Formula	Space group	Case	Theory	Remark	Result
PtCoCaO₆	P312	using the CaIrPtO₆ cell parameters	HSE06 hybrid DFT	doubtful: the run may have ended in a false, metastable or unconverged electronic or spin state	electronic density of states near the Fermi level (within about 0.2 eV) 0.091 states/eV per atom; spin polarisation in the vicinity of the Fermi level -100 %; largest atomic spin magnetic moment 0.724 μ_B
ordered Cd₀.₂₅Zn₀.₇₅Se₀.₂₅Te₀.₅S₀.₂₅	Pm	-	PET-MAD-S 1.6 (machine-learned potential)	-	isotropic shear modulus μ (Hill approximation) 22.57 GPa; Young's modulus E in the Hill approximation 59.08 GPa; highest Γ-point phonon frequency of the simulation cell 266.8 cm⁻¹; alloy formation enthalpy from the Amm2 parent compounds CdZn₃SeTe₃ and CdZn₃SeS₃ 23.96 meV/atom; VRH Poisson's ratio 0.309; longitudinal sound velocity vl (polycrystalline) 3.909 km s⁻¹